[r²SCAN ΔSCF on r²SCAN+rVV10 geometries] bare Ge(100), with buckled dimers (p(2×2)), surface Ge atom (bonded to 3 Ge, and to N of the adsorbate; 0.6 Å below the adsorbate-free surface's top heavy atom; one of 2 alike) beside intact adsorbed SiH(NMe2)3, coverage 0.78 per nm² (remark: its lab check passed, but had no case like this; a 3p hole stands in for the 3d one): EB(Ge 3d5/2) (adsorbate-free surface E_vac = 0, calibrated to one experimental line) = 34.28 eV, EB(Ge 3d5/2) − EB(substrate Ge 3d5/2) = 0.49 eV, Ge 3d5/2 core-level shift excluding final-state screening, relative to the same line of the substrate = 0.39 eV, final-state component of the Ge 3d5/2 CLS (referenced to the substrate line) = 0.10 eV